Computed values

Formula & Symmetry & System & Method & Remark & Result & expt. \\
\hline
gallium nitride GaN & - & 2D sheet & PBEsol & - & mean distance to the nearest neighbour 1.836 Å; height between the outermost atoms 0.000 Å; lattice constant a 3.180 Å; mean distance from the Ga site to its 3 nearest neighbours 1.836 Å & - \\
InGe$_2$SbTe$_5$ & P3m1, no. 156 & - & rev-vdW-DF2 & - & volume 29.6 Å³/atom & - \\
Ge$_3$Si$_3$N$_8$ & R3, no. 146 & ε$_{biax}$ = -1.6% in the (0001) plane & LDA & - & volume 10.1 Å³/atom & - \\
WMo2ReS8 & Pmm2 & - & r2SCAN & - & density of states within about 0.4 eV of the Fermi level 0.227 states/eV per atom & - \\
2H-AlCuO$_2$ & P6$_3$/mmc, no. 194 & [0001] axis strained uniaxially by -3% & PBEsol & doubtful & uniaxial stress, positive in tension -16.52 GPa & - \\
hcp In & - & hcp (A3) input geometry & PBEsol & - & density 7.425 g/cm³; mean distance to the nearest neighbour 3.308 Å; lattice constant a 3.308 Å; lattice constant c 5.420 Å; shortest distance from In to another atom 3.308 Å & In (distorted ccp, I4/mmm): density 7.31 g/cm³ \\
tin tungsten oxide SnWO$_5$ & I4mm, no. 107 & - & SevenNet-0 (machine-learned potential) & - & volume 19.4 Å³/atom & - \\
ReTe2 & Pa-3 & - & PET-OMat-S (machine-learned potential) & doubtful: it includes the strain energy of another functional's geometry & energy relative to the trigonal prismatic (2H) structure 84.75 meV/atom & - \\
Ag & - & - & PBEsol & - & mean Fermi velocity 14.14 10⁵ m/s & - \\
Cs$_2$IBr & Fm$\bar{3}$m, no. 225 & ε$_{biax}$ = +1.6% in the (001) plane & PBEsol0 & - & calculated smallest direct gap 5.694 eV & - \\
AlW$_6$SiC$_4$ & P$\bar{6}$m2, no. 187 & +2% [1$\bar{1}$00] uniaxial strain, lateral dimensions fixed & PBE & - & density of states within about 0.4 eV of the Fermi level 0.600 states/eV per atom & - \\
WMo3O12 & Pm & -1.5% uniaxial strain along [100] & rVV10 & - & hole mass (harmonic mean over directions) 1.734 m_e; energy relative to the unstrained cell 1.547 meV/atom; uniaxial stress, positive in tension -2.616 GPa & - \\
VTaO4 & I41md & - & PBE+U & - & largest spin moment on one atom 1.900 μB & - \\
tantalum niobium phosphide TaNb$_3$P$_4$ & Pmm2, no. 25 & - & PET-MAD-S 1.6 (machine-learned potential) & - & volume 16.4 Å³/atom & - \\
Ba2BiNbO6 & P4/mmm & - & WC & doubtful: it includes the strain energy of another functional's geometry & formation energy -2.41 eV/atom & - \\
tetragonal RuSrO$_3$ & I4/mcm, no. 140 & ε$_{biax}$ = +2.25% in the (001) plane & PBEsol & - & strain normal to the (001) plane -3.113 % & - \\